First-principles data

At the PBEsol level, the (001) surface of RuCo4 (space group C2/m) (5.3 Å film) shows an average distance from each atom to its closest neighbor of 2.410 Å, a vertical distance between the film's topmost and bottommost nuclei of 4.077 Å and a shortest interatomic distance of 2.405 Å.

According to PBEsol, the (010) surface of AlGaPAs (space group Pmc21) (13.6 Å film) has an average distance from each atom to its closest neighbor of 2.376 Å, a vertical distance between the film's topmost and bottommost nuclei of 11.81 Å and a shortest interatomic distance of 2.350 Å.

According to PBEsol, a Ge2SeSnTe2(11-20) slab (space group P3m1) (8.4 Å film) has an average distance from each atom to its closest neighbor of 2.709 Å, a vertical distance between the film's topmost and bottommost nuclei of 6.552 Å and a shortest interatomic distance of 2.586 Å.

According to PBE, an AsTa(100) slab (space group I41md) (3.5 Å film) has an average distance from each atom to its closest neighbor of 2.542 Å, a vertical distance between the film's topmost and bottommost nuclei of 4.990 Å and a shortest interatomic distance of 2.496 Å.

At the PBE level, the (100) surface of PbSnSe2 (space group P4/nmm) (6.5 Å film) shows an average distance from each atom to its closest neighbor of 2.738 Å, a vertical distance between the film's topmost and bottommost nuclei of 4.244 Å and a shortest interatomic distance of 2.567 Å.

According to PBE, the (110) surface of CuBS2 (space group I-42d) (7.1 Å film) has an average distance from each atom to its closest neighbor of 1.981 Å, a vertical distance between the film's topmost and bottommost nuclei of 6.381 Å and a shortest interatomic distance of 1.800 Å.

According to PBEsol, a CoMnV2(110) slab (space group P4/mmm) (6.1 Å film) has an average distance from each atom to its closest neighbor of 2.393 Å, a vertical distance between the film's topmost and bottommost nuclei of 4.112 Å and a shortest interatomic distance of 2.330 Å.

At the PBE level, a BeCd2Mg2Te5(11-20) slab (space group R3m) (4.5 Å film) shows an average distance from each atom to its closest neighbor of 2.649 Å, a vertical distance between the film's topmost and bottommost nuclei of 2.959 Å and a shortest interatomic distance of 2.373 Å.

According to PBEsol, a Cu3Ti-type Cu3Sn(100) slab (4.3 Å film) has an average distance from each atom to its closest neighbor of 2.584 Å, a vertical distance between the film's topmost and bottommost nuclei of 2.640 Å and a shortest interatomic distance of 2.521 Å.

At the PBEsol level, the (0001) surface of hcp Sc (space group P63/mmc) (7.6 Å film) shows an average distance from each atom to its closest neighbor of 3.105 Å, a vertical distance between the film's topmost and bottommost nuclei of 4.923 Å and a shortest interatomic distance of 3.105 Å.

At the PBE level, the (110) surface of Ta3MoCo2 (space group Fmm2) (4.3 Å film) shows an average distance from each atom to its closest neighbor of 2.494 Å, a vertical distance between the film's topmost and bottommost nuclei of 2.949 Å and a shortest interatomic distance of 2.463 Å.

According to LDA, a slab model of the (100) surface of Si2TaTi (about 10 Å thick (on the ordered crystal's own axes), with W for the outermost Ti) has an average distance from each atom to its closest neighbor of 2.507 Å, an out-of-plane distance between the outermost atoms of 8.921 Å and a shortest interatomic distance between a substituted site and the remainder of the film of 2.418 Å.

According to PBE, a NbReSi(10-10) slab (space group P-62m) (17.9 Å film) has an average distance from each atom to its closest neighbor of 2.528 Å, a vertical distance between the film's topmost and bottommost nuclei of 16.23 Å and a shortest interatomic distance of 2.364 Å.

At the PBE+D3(BJ) level, a nanosheet of MoSTe (space group R3m) (5 layers) shows an average distance from each atom to its closest neighbor of 2.516 Å, an out-of-plane distance between the outermost atoms of 28.77 Å and an average interlayer spacing of 6.344 Å.

At the LDA level, a CNTi2(11-20) slab (space group R-3m) (7.5 Å film) shows an average distance from each atom to its closest neighbor of 2.029 Å, a vertical distance between the film's topmost and bottommost nuclei of 6.016 Å and a shortest interatomic distance of 1.971 Å.

According to PBE, a (010) film of FeB (about 7 Å thick, with Co for the outermost Fe) has an average distance from each atom to its closest neighbor of 1.922 Å, an out-of-plane distance between the outermost atoms of 5.778 Å and a shortest interatomic distance between a substituted site and the remainder of the film of 2.038 Å.

At the PBEsol level, a slab model of the (111) surface of F2Sr (about 10 Å thick, with Cl for the outermost F) shows an average distance from each atom to its closest neighbor of 2.569 Å, an out-of-plane distance between the outermost atoms of 9.836 Å and a shortest interatomic distance between a substituted site and the remainder of the film of 2.824 Å.

According to PBEsol, a HgK2O2(100) slab (space group I4/mmm) (5.8 Å film) has an average distance from each atom to its closest neighbor of 2.164 Å, a vertical distance between the film's topmost and bottommost nuclei of 3.988 Å and a shortest interatomic distance of 1.975 Å.

According to r2SCAN, an ordered Sc0.5Ga0.5N(11-20) slab (space group P3m1) (6.7 Å film) has an average distance from each atom to its closest neighbor of 1.933 Å, a vertical distance between the film's topmost and bottommost nuclei of 5.265 Å and a shortest interatomic distance of 1.860 Å.

At the PBEsol level, the (100) surface of IrO2 (space group P42/mnm) (17.9 Å film) shows an average distance from each atom to its closest neighbor of 1.953 Å, a vertical distance between the film's topmost and bottommost nuclei of 17.61 Å and a shortest interatomic distance of 1.942 Å.

According to PBEsol, a GeHf2(101) slab (space group I4/mcm) (8.2 Å film) has an average distance from each atom to its closest neighbor of 2.746 Å, a vertical distance between the film's topmost and bottommost nuclei of 6.595 Å and a shortest interatomic distance of 2.645 Å.

At the PBEsol level, an AuIrSn2Zr2(11-20) slab (space group R3m) (6.8 Å film) shows an average distance from each atom to its closest neighbor of 2.685 Å, a vertical distance between the film's topmost and bottommost nuclei of 4.939 Å and a shortest interatomic distance of 2.579 Å.

At the PBEsol level, a slab model of the (001) surface of N5Ta3 (about 10 Å thick, with Sb for the outermost Ta) shows an average distance from each atom to its closest neighbor of 1.973 Å, an out-of-plane distance between the outermost atoms of 8.461 Å and a shortest interatomic distance between a substituted site and the remainder of the film of 1.908 Å.

At the PBEsol level, the (010) surface of Ag3SnP7 (space group P21/m) (5.5 Å film) shows an average distance from each atom to its closest neighbor of 2.280 Å, a vertical distance between the film's topmost and bottommost nuclei of 4.314 Å and a shortest interatomic distance of 2.171 Å.

At the PBE level, the (010) surface of NaCuO2 (space group C2/m) (5.5 Å film) shows an average distance from each atom to its closest neighbor of 1.932 Å, a vertical distance between the film's topmost and bottommost nuclei of 4.255 Å and a shortest interatomic distance of 1.780 Å.

According to PBEsol, a LaSiY(100) slab (space group I4/mmm) (4.4 Å film) has an average distance from each atom to its closest neighbor of 2.897 Å, a vertical distance between the film's topmost and bottommost nuclei of 3.534 Å and a shortest interatomic distance of 2.807 Å.

At the PBEsol level, the (10-10) surface plane of lithium-intercalated graphite (C6Li) (7.5 Å film) shows an average distance from each atom to its closest neighbor of 1.486 Å, a vertical distance between the film's topmost and bottommost nuclei of 6.107 Å and a shortest interatomic distance of 1.292 Å.

At the PBEsol level, a BiGe2SbTe5(010) slab (space group Cm) (12.1 Å film) shows an average distance from each atom to its closest neighbor of 2.830 Å, a vertical distance between the film's topmost and bottommost nuclei of 9.670 Å and a shortest interatomic distance of 2.746 Å.

At the LDA level, a delafossite CoO2Pd(11-20) slab (space group R-3m) (8.4 Å film) shows an average distance from each atom to its closest neighbor of 1.868 Å, a vertical distance between the film's topmost and bottommost nuclei of 6.920 Å and a shortest interatomic distance of 1.807 Å.

At the PBEsol level, an InP(110) slab (8.3 Å film) shows an average distance from each atom to its closest neighbor of 2.520 Å, a vertical distance between the film's topmost and bottommost nuclei of 6.731 Å and a shortest interatomic distance of 2.510 Å.

According to PBE, a Ni2SbTe2(11-20) slab (space group P63/mmc) (3.9 Å film) has an average distance from each atom to its closest neighbor of 2.467 Å, a vertical distance between the film's topmost and bottommost nuclei of 2.531 Å and a shortest interatomic distance of 2.462 Å.

At the PBE+D3(BJ) level, a sheet of NiBr2 (space group R-3m) (2 layers) shows an average distance from each atom to its closest neighbor of 2.531 Å, an out-of-plane distance between the outermost atoms of 8.924 Å and an average interlayer spacing of 6.099 Å.